Simulation summary

HSE06@PBE predicts that ZrHfGe$_2$O$_8$ (P2, No. 3) has a theoretical minimum direct band gap of 5.514 eV.
LDA predicts that ZrGeTe (P4/nmm, No. 129) (+2.4% uniaxial strain along [001]) has a lowest ω$_{opt}$(Γ) (< 0 if imaginary) of 94.56 cm-1.
GW (G0W0@PBE) predicts that HgMgSe$_2$ (R3m, No. 160) (+2% biaxial strain in the (10-10) plane) has a theoretical minimum direct band gap of 0.793 eV.
PBEsol gives Ti2HgN2 (P4mm) (remark: doubtful: it relaxed to a cell whose proportions differ from the given one's by over 8%) a mean atomic volume of 16 Å³/atom.